First-principles data

| Compound | Space group | Case | Functional | Remark | Result |
|---|---|---|---|---|---|
| BaMgFeH6 | F-43m, #216 | - | DFT (PBEsol) | - | static dielectric constant κ 79.2 |
| PbNi3Mn4O12 | R-3 | - | PBE+U | - | maximum local spin moment 3.900 μB |
| BiSb3Te6 | Cm, #8 | under biaxial strain of -2% in the (001) plane | PBE+D3(BJ) | - | cell parameter a 14.92 Å; lattice constant b 4.169 Å; c-axis length 9.966 Å; calculated density 7.199 g/cm3; nearest-neighbor distance averaged over all atoms 2.910 Å; minimum first-shell distance around Sb 2.871 Å |
| AuReO4 | I41/a, #88 | lattice parameters set to AgReO4 values | DFT (PBEsol) | - | electron effective mass 0.53 m_0 |
| BaCaTi2O6 | Pmm2, #25 | - | r2SCAN meta-GGA | doubtful: it includes the strain energy of another functional's geometry | ΔE_f -3.40 eV/atom |
| NbSiC2 | P3m1, #156 | uniaxial strain ε = +2% along [11-20] | DFT (PBEsol) | - | DOS near E_F (about ±0.4 eV) 0.240 states/eV per atom; strain energy E_s 3.851 meV atom⁻¹; uniaxial stress σ (positive in tension) 5.392 GPa |
| Ti3V2N5 | R-3m, #166 | at 20 GPa | r2SCAN meta-GGA | - | calculated energy gap 0.00 eV |
| Ga2TeSe | P3m1 | +1.6% uniaxial strain along [11-20] | MACE-MPA-0+D3(BJ) (machine-learned potential) | - | volume per atom 27.1 Å^3/atom |
| AlB5N6 | Cm | -1.2% biaxial strain in the (100) plane | DFT-LDA | - | strain energy E_s 5.054 meV atom⁻¹; mean in-plane stress (negative in compression) -10.35 GPa |
| VC | P63/mmc | - | BLYP | - | DOS near E_F (about ±0.2 eV) 0.718 states/eV per atom; Fermi-surface average of v_F 3.502 10⁵ m/s |
| Li2LuCl5 | I4/m, #87 | uniaxial strain ε = -2.25% along [110] | r2SCAN meta-GGA | doubtful | hole eff. mass (directional harmonic avg.) 1.206 m_0 |
| Sr2TiSnO6 | Fm-3m, #225 | - | DFT (PBEsol) | - | calculated energy gap 3.09 eV |